Computed values

crystal & space group & system & theory & remark & result & experiment \\
\hline
Ga2AlN3 & P3m1 & (11-20) surface, 7.9 Å film & DFT (PBEsol) & - & surface energy 2.1 J/m2 & - \\
Pt2 Se3 Te1 & P-3m1, #164 & neutral vacant Se site (site 2 of 3), 36-atom supercell & r²SCAN+rVV10 & - & density of states within about 0.4 eV of the Fermi level 0.319 states/eV per atom & - \\
Se & P3121 & - & DFT-LDA & - & lattice constant a 3.944 Å; lattice constant c 5.136 Å & a = 4.364 Å (300 K) \\
BN & F-43m & Zn substituting for B, 1 in 27 & DFT (PBE) & doubtful: the moment doesn't fit the electron count, so bands are partly filled on this k-mesh & net spin moment of the cell 0.778 μB; largest spin moment on one atom 0.108 μB & - \\
La1 O8 Si2 Ta1 & I-4m2, #119 & Sb substituting for Si (site 1 of 2), 25% Sb-doped & HSE06 hybrid DFT & - & calculated widest gap near the Fermi level 1.024 eV; calculated gap between filled and empty levels 0.000 eV & - \\
GeSiCSn & P3m1 & (11-20) surface, 7.5 Å film & PBE+D3(BJ) & - & electron affinity 4.4 eV & - \\
Cd6 S1 Se4 Te1 & Cm, #8 & - & Stillinger-Weber (force field) & - & transverse speed of sound in a polycrystal 2.299 km/s; elastic Debye temperature 250.1 K & - \\
BST50 & Amm2, #38 & In substituting for Ti, site fraction 1/6 & r2SCAN meta-GGA & doubtful: the moment doesn't fit the electron count, so bands are partly filled on this k-mesh & calculated widest gap near the Fermi level 2.594 eV; calculated gap between filled and empty levels 0.000 eV & Ba0.5Sr0.5TiO3 (alloy, Pm-3m): optical gap 3.96 eV (film) \\
Sn3PbSe2S2 & P4/mmm & - & HSE06 hybrid DFT & doubtful: it includes the strain energy of another functional's geometry & energy of mixing from Sn3PbSe4 and Sn3PbS4 in the Pm-3m structure 16.17 meV/atom & - \\
CdSiP2 & R3m & (11-20) surface, 3.9 Å film & DFT (PBEsol) & - & mean distance to the nearest neighbour 2.249 Å; distance between the film's outermost nuclei 2.982 Å; shortest distance between two atoms 2.161 Å & - \\
Cr1 N3 Ti2 & Immm, #71 & - & DFT (PBEsol) & - & volume 9 Å³/atom & - \\
As3 Sn4(10-11) surface & R-3m, #166 & 3.6 Å thick layer & r2SCAN meta-GGA & doubtful: it includes the strain energy of another functional's geometry & surface energy 0.5 J/m2 & - \\